Simulation summary

At the r²SCAN+U level, monoclinic UMnPb2O6 (space group C2/m) shows an E above hull of 49 meV atom⁻¹ and a crystallographic density Dx of 9.09 g/cm3.